Simulation summary

With rev-vdW-DF2 with HSE06 band edges, we obtain for the Se<sub>S</sub> defect in sphalerite (zinc sulfide) (using elemental reference phases for the atomic chemical potentials) (remark: not checked against measurements) a formation energy with Fermi level in mid gap of 0.43 eV and a most stable charge with Fermi level in mid gap of 0.00 e.
Calculations on a lone Re adatom on Cl/Si(111) with every first-layer Si atom bearing one Cl with DFT (PBEsol) (remark: the same calculation in r2SCAN+rVV10 missed its lab check on barriers; it has partly or wholly broken a bond of the surface) yield a hopping diffusion barrier in the easiest direction of 1.306 eV.
Calculations on Hdmap adsorbed on Al/Cu-terminated θ-CuAl2(101) (Hdmap: 1-dimethylamino-2-propanol) with detailed balance with unit sticking on rev-vdW-DF2 (remark: this method missed its lab check on binding energies) yield a log10 of the desorption rate constant in s⁻¹ (200 °C) of 3.8, a log10 of the desorption rate constant in s⁻¹ (300 °C) of 6.3 and a log10 of the desorption rate constant in s⁻¹ (400 °C) of 8.0.
Calculations on Co(CH2CHCH2)(CO)3 adsorbed on Si-terminated CoSi2(111) precovered with 16.1 Si per nm² (1.49 nm² cell) with rev-vdW-DF2 (remark: this method missed its lab check on clean surfaces) yield an adsorption energy (negative if bound) of -0.97 eV.
Calculations on hexagonal tantalum nitride (TaN) [P-62m, no. 189] (ε structure, shear loading along [2-1-10] on (01-10), remaining stress components relaxed to zero) with RPBE yield a true shear stress (at 1.4% shear strain) of 2.17 GPa, a true shear stress (at 3.5% shear strain) of 5.41 GPa, a true shear stress (at 7% shear strain) of 10.7 GPa, a true shear stress (at 10.5% shear strain) of 15.7 GPa, a true shear stress (at 14% shear strain) of 20.4 GPa and a true shear stress (at 17.5% shear strain) of 24.8 GPa.
Calculations on a Ga atom (bonded to 4 O; 3.44 Å from the defect) at an O vacancy with one H 3.4 Å away (charge +1; as H on metal; the missing O was bonded to 2 Ga and 1 Zn; the metals nearest to the vacant site are Ga at 1.7 Å, Ga at 2.0 Å, Zn at 2.1 Å, Ga at 3.3 Å and Zn at 3.4 Å) in amorphous Ga-Zn oxide (Ga:Zn = 2:1) with HSE06 on r2SCAN geometries (remark: such values missed their lab check; a learned potential made the glass) yield a quadrupole coupling C_Q of ⁷¹Ga of 15.6 MHz.
Calculations on Mg-doped m-Hf<sub>0.25</sub>Zr<sub>0.75</sub>O<sub>2</sub> (P21/c), 6.25 cat% Mg, with 3.12% compensating O vacancies (σ = 0, single SQS configuration, Zr<sub>23</sub>Hf<sub>7</sub>Mg<sub>2</sub>O<sub>62</sub>) with r2SCAN meta-GGA (remark: not checked against measurements) yield a shortest edge of the pseudocubic cell of 5.148 Å, a middle edge of the pseudocubic cell of 5.183 Å and a longest edge of the pseudocubic cell of 5.317 Å.
With r2SCAN meta-GGA, we obtain for the recoil ejection of SiO(CH3) from the surface of (101) face of α-cristobalite SiO<sub>2</sub> with 4.9 OCH<sub>3</sub> per square nanometre (recoil group: whole SiO(CH<sub>3</sub>), direction: outward normal, Si-O bonds to surface: 3, depth of group's Si below highest atom: 3.33 Å, cell: 1.63 nm², temperature: 0 K) a mean length of its Si-O bonds to the surface (before the kick) of 1.62 Å, a Si-O bond length within the group (before the kick) of 1.61 Å, a C-O bond length within the group (before the kick) of 1.43 Å, a mean C-H bond length within the group (before the kick) of 1.09 Å, a total Bader charge of the group (before the kick) of 2.44 e and a Bader charge of the kicked Si (before the kick) of 3.23 e.
Calculations on the W<sub>Ga</sub> defect in gallium arsenide (GaAs) (charge 0, spin 1/2, about D2d symmetry, nucleus: Ga with 4 As at 2.45 to 2.46 Å, 8.02 Å from the atom with the most spin, mean of 4 alike) with r2SCAN on HSE06 geometries (remark: the ground state is unsure) yield a net spin on the atom (in its Voronoi cell) of 0.002 electrons.
Calculations on the B<sub>Al</sub>–Hf<sub>Al</sub> center in aluminum nitride (AlN) (charge 0, spin 1/2, about C1 symmetry, nucleus: N with 1 B at 1.58 Å, 2 Al at 1.94 to 1.95 Å and 1 Hf at 2.09 Å, 2.09 Å from the atom with the most spin) with HSE06 hybrid DFT yield an isotropic ¹⁴N hyperfine coupling a of 18.2 MHz, an axial ¹⁴N hyperfine coupling b (A∥ = a + 2b) of 1.77 MHz, a quadrupole coupling eQVzz/h of ¹⁴N of -1.61 MHz, a field-gradient asymmetry η of 0.37, a net spin on the atom (in its Voronoi cell) of 0.061 electrons and a net s spin on the atom (in its PAW sphere) of 0.006 electrons.
With r2SCAN on r2SCAN+rVV10 geometries, we obtain for a C atom (in a molecule with no bond to the surface; bonded to 2 H, C and Ru; one of 2 alike) of intact adsorbed (2,4-dimethylpentadienyl)(ethylcyclopentadienyl)ruthenium on a-Al<sub>2</sub>O<sub>3</sub> with OH coverage of 7.2 nm⁻² (0.90 nm⁻² coverage) (remark: one small patch, and a learned potential made the glass; the surface is metastable, as it has a lower form) a Bader charge of C (ground state) of -0.04 e, a Bader charge of C (with the core hole, counting its charge) of -1.19 e and an adsorbate's gain of Bader electrons with the core hole (which overstates the charge transfer) of 0.07.
Calculations on Ru(acac)2(CO)<sub>2</sub>* → Ru(CH<sub>3</sub>C(O)CHC(CH<sub>2</sub>)O)(acac)(CO)<sub>2</sub>* + H* on Ru(0001) with 5.0 CH<sub>3</sub> nm⁻² preadsorbed (1.59 nm² cell, acac: acetylacetonate) with harmonic transition-state theory on rev-vdW-DF2 (remark: this method missed its lab check on clean surfaces' barriers; any barrier to entering the layer is left out; may be too fast, as any rise to the separated fragments isn't counted) yield a log10 of the reaction probability per collision from the gas (300 °C, if the layer doesn't block it) of 0.0.
With r2SCAN meta-GGA, we obtain for the Cl<sub>Se</sub>–O<sub>Se</sub> center in 2H-tungsten diselenide (2H polytype, at the measured lattice, charge 0, Cs symmetry, local vibrational mode: the 2nd highest of 4) a harmonic wavenumber of 505 cm-1, a harmonic wavenumber (72-site cell, one k-point) of 503 cm-1 and a harmonic wavenumber (¹⁸O in place of ¹⁶O at the defect's O) of 478 cm-1.
Calculations on niobium diffusion via vacancies in cubic rhodium aluminide (RhAl) [Pm-3m, no. 221] (substituting for Rh, as a complex with a vacant Rh site) with optB86b-vdW on r2SCAN geometries (remark: not checked against measurements) yield a solute-vacancy binding energy (positive if they attract) of 0.08 eV.
With r2SCAN with semicore states, we obtain for an O atom (bonded to 3 In and 1 Zn at 2.00 to 2.37 Å) in amorphous InGaZnO_x (In/Ga/Zn molar ratio 5/1/3) (quenched, defect-free, sample ID 5) (remark: such values missed their lab check; a learned potential made the glass) a quadrupole coupling C_Q of ¹⁷O of 1.20 MHz.
With PBEsol on r2SCAN geometries, we obtain for the Rh<sub>Si</sub> defect in cubic ruthenium monosilicide (RuSi) [Pm-3m, no. 221] (remark: not checked against measurements) a solution energy (against bulk Rh and bulk Si) of 2.23 eV.
Calculations on the C<sub>N</sub>–C<sub>N</sub> center in h-boron nitride [P6<sub>3</sub>/mmc, no. 194] (at the measured lattice, charge -1, spin 1/2, about C2v symmetry, nucleus: C with 3 B at 1.48 to 1.50 Å, part of the defect and with the most spin, mean of 2 alike) with r2SCAN on HSE06 geometries yield a net spin on the atom (in its Voronoi cell) of 0.334 electrons.
Calculations on beryllium diffusion via vacancies in cubic AlSc [Pm-3m, no. 221] (substituting for Sc, as a complex with a vacant Sc site) with r2SCAN meta-GGA yield a Bader charge of Be (in the lowest state) of 0.10 e, a magnetic moment of Be (in the lowest state) of 0 μB, a relaxation volume (in the lowest state) of -21.7 Å³, a shortest Be-Al distance (in the lowest state) of 2.59 Å and a shortest Be-Sc distance (in the lowest state) of 3.34 Å.
With LAK on r2SCAN geometries, we obtain for a Zn atom (bonded to 4 O; 2.52 Å from the defect) at interstitial H (charge -1; as a hydroxyl; nearest metals Zn at 2.5 Å, In at 2.5 Å, Zn at 2.5 Å, In at 2.9 Å and Zn at 3.1 Å) in amorphous In-Zn-O with In:Zn = 2:1 (remark: such values missed their lab check; a learned potential made the glass; it may ionize in a larger cell; metals trap two of the electrons, and in HSE06 such forms are almost never as stable as charge +1) a quadrupole coupling C_Q of ⁶⁷Zn of -27.6 MHz.
With r2SCAN on an unrelaxed geometry taken from a crystal, we obtain for gaseous Mn(C17H23)2 (C17H23 has SMILES CC(C)(C)c1c[c-](C(C)(C)C)c2ccccc12) (from the crystal, s.g. P21/c, 4 f.u./primitive cell) an energy of the S = 3/2 state relative to the S = 5/2 state of 92 kJ/mol and an energy of the S = 1/2 state relative to the S = 5/2 state of 132 kJ/mol.
Calculations on a Si vacancy near the Al<sub>2</sub>O<sub>3</sub>/4H-SiC(0001) interface (3-C, 1-O bonded site 0.8 Å into 4H-SiC from interface 1, Si face (0001) against Al<sub>2</sub>O<sub>3</sub>) with HISS (remark: one site in one model; a metastable level in HSE06; the defect moves or rebonds away from this site; the same calculation in HSE06 missed its lab check) yield a transition level above valence band of 4H-SiC (+2/+1) of 2.21 eV.
With G0W0@ωB97X-D3(BJ)//ωB97X-D3(BJ), we obtain for gaseous CoF(CO)2 (name: dicarbonylfluorocobalt) (remark: not checked against measurements) a binding energy of occupied level 19 (counted from the highest, with levels of like energy grouped) of 17.3 eV, a binding energy of occupied level 20 (counted from the highest, with levels of like energy grouped) of 20.0 eV, a binding energy of occupied level 21 (counted from the highest, with levels of like energy grouped) of 20.2 eV, a binding energy of occupied level 22 (counted from the highest, with levels of like energy grouped) of 33.2 eV and a binding energy of occupied level 23 (counted from the highest, with levels of like energy grouped) of 36.1 eV.
With r2SCAN molecular dynamics, we obtain for one impact of a neutral 15 eV Ar atom on monolayer WS<sub>2</sub> (θ<sub>in</sub> = 0°, aimed 0.1 Å from the topmost atom, here S, along a line 0.10 Å from S in the top level and 1.73 Å from W 1.6 Å below the top level, surface at 0 K, depth below the host's top atom, negative if above) (remark: one trajectory, not a mean) a gain in potential energy (at 81.5 fs) of 6.89 eV, a gain in potential energy (at 96.8 fs) of 8.08 eV, a gain in potential energy (at 110.6 fs) of 7.66 eV, a gain in potential energy (at 152.9 fs) of 6.06 eV and a gain in potential energy (at 405.7 fs) of 3.90 eV.
Calculations on an extra Rh atom in amorphous As2Se3 (charge +1, Fermi level at mid-gap, mean over cells' lowest sites) with DD-PBE0 on r2SCAN geometries (remark: not checked against measurements; a learned potential made the glass; the guest binds to a flaw of the glass in some cells) yield a solution energy (against a free Rh atom) of -5.55 eV.